Simulation summary

According to PBEsol, In substituting for Co in Sr3CoPtO6 in R-3c (1 in 4) has a M_tot per cell of 8 Bohr magnetons and a maximum spin magnetic moment on a single atom of 2.332 Bohr magnetons.
At the HSEsol level, a neutral O vacancy (next to 1 Cr and 2 Pd) in a sheet of CrPd2O6 (27-atom cell) shows a M_tot per cell of 6 Bohr magnetons and a maximum spin magnetic moment on a single atom of 2.114 Bohr magnetons.